Computed values

Q: What does r2SCAN+U give for monoclinic CaCoAs<sub>2</sub>O<sub>7</sub> (space group P2<sub>1</sub>/c)?
A: The ρ is 4.16 g/cm^3 and the ΔE vs. competing phases is 11 meV/atom.

Q: What does DFT-r2SCAN give for chalcopyrite cadmium silicon diarsenide (space group I-42d)?
A: The ρ is 5.04 g/cm^3, the ΔE vs. competing phases is -48 meV/atom and the E<sub>coh</sub> is 3.07 eV/atom.
When it is measured, the density is 5.117 g/cm³ (chalcopyrite, X-ray).

Task: estimate the DFT-r2SCAN result for a (11-20)-oriented surface of trigonal HfTa<sub>2</sub>Co<sub>2</sub>CuInSn<sub>2</sub> (space group P3m1) (no spin).
Answer: surface formation energy 2.18 J/m^2

Q: What does r2SCAN+rVV10 give for a (0001)-oriented surface of trigonal CsScHf<sub>3</sub>Se<sub>8</sub> (space group P-3m1)?
A: The valence band maximum below the vacuum level is 3.56 eV.